Calculated properties

[RPBE//rev-vdW-DF2] the reaction TiHI3* + H* → TiI3* + H2* on Al-terminated Al3Ti(110) (remark: the saddle is only one stage's, and another may be higher; DFT didn't follow the whole path): activation barrier from reactants adsorbed at infinite separation = 0.67 eV
[HSE06] Si dangling bond bonded to two Si atoms and one O atom near the SiO2/strained Si0.75Ge0.25(001) interface, Si0.75Ge0.25 at the in-plane lattice constant of Si, 0.7 Å into the Si0.75Ge0.25 from interface 2, total charge +1, reaction: among the atoms of Si-H + H on an anion, a step that breaks O-H and forms H-H (remark: one path at one site in one model; the H2 is bound to the site; this method missed its lab check): energy difference between final and initial states, E_f − Ei = 0.15 eV
[r2SCAN on HSE06 geometries] hexagonal GaN, Ge–vacancy complex (Ge_Ga–V_Ga), charge 0, spin 1, about C1 symmetry, nucleus: N with 3 Ga at 1.92 to 1.93 Å, 3.6 Å from the atom with the most spin (remark: in a test radical the isotropic part was over 25% off the all-electron value): ¹⁴N Fermi contact hyperfine constant = 29.7 MHz, ¹⁴N anisotropic hyperfine constant b (A∥ = a + 2b) = 18.0 MHz
[r2SCAN] orthorhombic TiSi2 (Fddd), C54 structure, axes b < a < c, in biaxial tension in (001), equal strains in the plane, free along its normal: change in volume when biaxially strained by 12% = 21.5 %, change in volume when biaxially strained by 14% = 25.2 %, change in volume when biaxially strained by 16% = 28.9 %, change in volume when biaxially strained by 18% = 32.5 %, change in volume when biaxially strained by 20% = 36.0 %, change in volume when biaxially strained by 22% = 39.7 %
[ωB97M-V/SMD//B3LYP-D4] aqueous cleavage of the Si-O bond of SiF2-O in the ring SiF2O(SiH2O)4 (a cluster model of SiO2) by HF, extra explicit waters: 3, etchant: 1 M, mechanism: associative (remark: this method missed its lab check): gas-phase electronic energy term in the Gibbs free energy barrier ΔG‡ at 25 °C = -26.7 kJ/mol, continuum solvation contribution to the Gibbs energy of activation at 25 °C = 3.3 kJ/mol, zero-point energy contribution to the Gibbs free energy of activation at 25 °C = 9.9 kJ/mol, thermal enthalpy component of the free energy barrier at 25 °C = -0.3 kJ/mol, entropic barrier −TΔS‡ at 25 °C = 55.9 kJ/mol
[r2SCAN+rVV10] silicon (100) surface in the 2×1 reconstruction with one fluorine atom at each end of every dimer, etch step (*Ge)2(*SiF)SiF + HF(g) → (*Ge)(*SiF)SiF2 + *GeH (HF breaking the Si-Ge back bond; Ge in place of two of the site's Si neighbours), periodic slab with a lateral area of 1.18 nm²: barrier ZPE correction (referenced to the adsorbed initial state) = -0.08 eV, zero-point vibrational energy (ZPVE) contribution to the transition state energy relative to isolated reactants = -0.03 eV, ΔZPE for reactant adsorption = 0.05 eV, zero-point term in the energy of reaction, referenced to the separated reactants = 0.02 eV
[ωB97M-V/SMD//B3LYP-D4 with 12 explicit outer waters and a learned potential's vibrations] aqueous conversion of [Zn(C2H4NO2)2(H2O)2] (octahedral, singlet, ligand bound by 2 amine N and 2 carboxyl O) to [Zn(C2H4NO2)2(H2O)] (trigonal bipyramidal, singlet, ligand bound by 2 amine N and 2 carboxyl O), balanced by liquid water; ligand, in any protonation state: glycinate (remark: not checked against measurements; unsure by about 10 kJ/mol): standard Gibbs energy change at 25 °C = 7.0 kJ/mol
[r2SCAN+rVV10] 2H-MoTe2 (P63/mmc), P on Mo's site: nearest-neighbour P–Te distance, charge state 0 = 2.62 Å, P displacement from the ideal lattice site, charge state 0 = 1.05 Å, nearest-neighbour P–Te distance, charge state -1 = 2.61 Å, P displacement from the ideal lattice site, charge state -1 = 1.02 Å